DFT results

ZnSiO<sub>3</sub> (space group C2/m, #12), -2.25% strain along the [010] axis, no transverse cell relaxation / GGA-PBEsol / strain energy per atom 6.093 meV/atom / σ<sub>uniaxial</sub> (tensile > 0) -8.678 GPa
TaNbO<sub>5</sub> (space group Cm, #8), (001) biaxial strain, ε = -2.25% / r²SCAN / maximum distance from Ta to its first-shell neighbors 2.114 Å / (001) out-of-plane strain 3.951 %
In<sub>4</sub>P<sub>2</sub>AsN (space group R3m, #160) / SevenNet-l3i5 (machine-learned potential) / E<sub>f</sub> -0.03 eV atom⁻¹
hexagonal InGaO3 (space group P63/mmc), -1% biaxial strain in the (0001) plane / GGA-PBEsol / (0001) out-of-plane strain 0.956 %
Mn<sub>2</sub>NCl (space group P3m1, #156), cell parameters taken from Co<sub>2</sub>NCl / AM05 / calculated E<sub>gap</sub> 0.00 eV
SnSi<sub>4</sub> (space group C2/m, #12) / GGA-PBEsol / Sn-site bond length averaged over the 4 nearest neighbours 2.612 Å
LiScO2 (space group R-3m) / GGA-PBEsol / Debye characteristic temperature from elastic data 686.2 K
Tl2ClI (space group Amm2), -1.5% uniaxial strain along [100] / GGA-PBEsol (remark: without LO-TO splitting) / maximum zone-center phonon frequency (no LO-TO splitting) 113 cm-1
Al<sub>6</sub>P<sub>2</sub>As<sub>3</sub>Sb (space group P3m1, #156) / PET-OMat-S (machine-learned potential) / lowest zone-center optical phonon frequency (negative if imaginary) 41.71 cm-1
MgPbZn<sub>2</sub>Te<sub>4</sub> (space group P-4m2, #115) / MACE-MPA-0 (machine-learned potential) / E<sub>f</sub> -0.49 eV atom⁻¹
C, free-standing 2D crystal, uniaxial strain ε<sub>yy</sub> = -2%, y in-plane and ⊥ shortest lattice vector / non-SCC DFTB+LJ (tight binding) / lowest zone-center optical phonon frequency (negative if imaginary) 829.9 cm-1
BaTiO<sub>3</sub> (space group Amm2, #38), (001) biaxial strain, ε = +2.4% / GW (G0W0@PBE) / calculated E<sub>gap</sub> 3.75 eV; vs lab value: BaTiO3 (perovskite): band gap 3.2 eV (approximate, undoped)
ScAg<sub>2</sub> (space group I4/mmm, #139), +1.5% [110] uniaxial strain / WC / electronic density of states near the Fermi level (within about 0.2 eV) 0.401 states/eV per atom / strain energy per atom 2.372 meV/atom / σ<sub>uniaxial</sub> (tensile > 0) 2.614 GPa
MgZnSe<sub>2</sub> (space group P-4m2, #115) / LAK / electron effective mass 0.19 m0
Ni<sub>9</sub>GaAl<sub>2</sub> (space group P4/mmm, #123), +3% [100] uniaxial strain / LDA / V/N 10.7 Å3/atom
Mg<sub>2</sub>ZnO<sub>3</sub> (space group P3m1, #156), P3m1 configuration, 17% heteroatomic pairs / GGA-PBEsol / E<sub>f</sub> -2.30 eV atom⁻¹
TiNb<sub>3</sub>O<sub>8</sub> (space group Immm, #71), at 8 GPa / revPBE / V/N 11.4 Å3/atom
AlBN<sub>2</sub> (space group R3m, #160), +1% [0001] uniaxial strain / GW (G0W0@PBE) / calculated direct band gap 5.425 eV
Sr<sub>2</sub>Ca<sub>2</sub>Fe<sub>9</sub>O<sub>17</sub> (space group C2, #5) / PBE+U / largest on-site spin moment 4.290 μB
Ba<sub>2</sub>BiTaO<sub>6</sub> (space group P4/mmm, #123) / SevenNet-0 (machine-learned potential) / V/N 16.3 Å3/atom
CdZnSe<sub>2</sub> (space group R3m, #160) / r²SCAN / shear modulus (VRH average) 20.85 GPa / aggregate Young's modulus Y (VRH) 55.74 GPa / elastic constant C<sub>11</sub> 87.25 GPa / elastic constant C<sub>12</sub> 40.60 GPa / elastic constant C<sub>13</sub> 38.45 GPa
SnMgO<sub>2</sub> (space group P4mm, #99) / optB88-vdW / E<sub>f</sub> -2.05 eV atom⁻¹
ilmenite-type LiNbO<sub>3</sub> (space group R-3, #148) / r²SCAN / E<sub>f</sub> -2.77 eV atom⁻¹; vs lab value: LiNbO3 (R3c): formation enthalpy -1338 kJ/mol
MgZnO<sub>2</sub> (space group P3m1, #156) / PET-OMat-S (machine-learned potential) (remark: without LO-TO splitting) / maximum zone-center phonon frequency (no LO-TO splitting) 516 cm-1
HfZrW2Si2 (space group P-62m) / GGA-PBEsol (remark: doubtful) / electronic density of states near the Fermi level (within about 0.4 eV) 0.814 states/eV per atom
InScN<sub>2</sub> (space group P4/mmm, #123) / PW91 / V/N 12.2 Å3/atom
LiTaO3 (space group C2/c) / GGA-PBE / E<sub>f</sub> -2.68 eV atom⁻¹; vs lab value: LiTaO3 (hexagonal, R3c): formation enthalpy -1419.2 kJ/mol (298 K)
Sc<sub>2</sub>SiGeO<sub>7</sub> (space group Cm, #8), cell parameters taken from In<sub>2</sub>SiGeO<sub>7</sub> / MS2 / calculated E<sub>gap</sub> 4.78 eV
SnSi<sub>3</sub> (space group P3m1, #156), +2.4% [1-100] uniaxial strain / GGA-PBEsol / V/N 23.6 Å3/atom
MgTe (space group Fm-3m) / PET-OMAD-S (machine-learned potential) / shear modulus (VRH average) 30.86 GPa / aggregate Young's modulus Y (VRH) 77.43 GPa / elastic constant C<sub>11</sub> 104.2 GPa / elastic constant C<sub>12</sub> 26.79 GPa / elastic constant C<sub>44</sub> 26.51 GPa / ν<sub>VRH</sub> 0.255
Y<sub>2</sub>MnSbO<sub>7</sub> (space group Imma, #74) / PBE+U / V/N 12.5 Å3/atom
spinel CdCr<sub>2</sub>Se<sub>4</sub> (space group Fd-3m, #227) / HSEsol / largest on-site spin moment 2.982 μB